Benchmark for graphite (C) (P63/mmc)

Bulk modulus. Calculations give 159.8 GPa with rev-vdW-DF2, 165 GPa with r2SCAN+rVV10, 155.8 GPa with rVV10, 166 GPa with optB88-vdW, 159.6 GPa with LDA, 162 GPa with r2SCAN+D4 and 180.7 GPa with GFN1-xTB (tight binding). Experiment gives 35.8 GPa (graphite, single crystal, 298 K, Reuss value from single-crystal elastic constants).

Longitudinal speed of sound. Calculations give 11.9 km/s with r2SCAN+rVV10. In the lab it is 4.21 km/s (graphite, sample density 2.17 g/cm3).

Lattice constant c. Calculations give 7.118 Å with r2SCAN0, 7.185 Å with MS2, 7.283 Å with PBEsol, 6.735 Å with rVV10, 6.673 Å with r2SCAN+rVV10, 7.058 Å with r2SCAN, 7.257 Å with HSEsol, 6.742 Å with PBE+D3, 6.413 Å with revPBE+D3, 6.651 Å with LDA, 6.732 Å with r2SCAN+D3, 7.09 Å with r2SCANh, 6.64 Å with optB86b-vdW and 6.745 Å with OFR2. Experiment gives 6.708 Å (graphite, 288 K, natural specimen, X-ray diffraction) and 6.75 Å (graphite (A9)).